{"formula": "BuPO3H2 adsorbed on Mo(110), with half a layer of O in threefold hollows (2×1)", "case": "molecularly adsorbed at 0.55 per nm²", "xc": "r2SCAN+rVV10", "remark": "at best metastable, as a reacted form is lower in r2SCAN+rVV10", "min. d(O–Mo), adsorbate O to surface Mo [Å]": 2.18, "shortest O-H···O hydrogen bond length, from the adsorbate's H to the acceptor [Å]": 1.61, "largest change in P–O bond distance upon adsorption [Å]": 0.088, "largest change in O–H bond distance upon adsorption [Å]": 0.054, "largest change in P–C bond distance upon adsorption [Å]": -0.014}